According to PBEsol, ordered Al0.4In0.2Ga0.4As (Cm) (biaxially strained by +2.4% in the (010) plane, cell otherwise fixed) has a theoretical Eg of 0.27 eV.
At the r2SCAN+SOC level, Co2Ge2Ni (R3m) (uniaxially strained by +1.6% along [11-20], zero transverse strain) shows a density of states N(E) averaged over approximately EF ± 0.2 eV of 0.507 states/eV per atom.